First-principles data

Within DFT-PBEsol, B4 Cr4 Fe1 Mn1 in P4/m (+1.5% uniaxial strain along [001]) is found to have a net magnetization of 0.33 μ_B/atom.

ordered EuGa0.5Al1.5 in R-3m (-1.5% biaxial strain in the (0001) plane) was studied in DFT-PBE, where its net magnetization equals 2.32 μ_B/atom.

An isolated sheet of Cd1 Ni1 Te4 Ti1 (+1.5% biaxial strain in its plane) was studied in DFT-PBE, where its net magnetization equals 0.05 μ_B/atom.

Al1 Mn1 Pt1 Ta1 in F-43m was studied in DFT-PBE, where its net magnetization equals 0.18 μ_B/atom.

Cr1 N2 Ti1 in P3m1 (+1.5% uniaxial strain along [0001], other dimensions held) was studied in vdW-DF-cx, where its net magnetization equals 0.58 μ_B/atom.

CoNiSi in F-43m was studied in DFT-PBE, where its net magnetization equals 0.46 μ_B/atom.

Within PBE+U, Co2 K2 O5 Rb4 in C2/m is found to have a net magnetization of 0.00 μ_B/atom.

Within PBE+U, Eu3 Ge6 Si2 Sr1 in C2 is found to have a net magnetization of 0.00 μ_B/atom.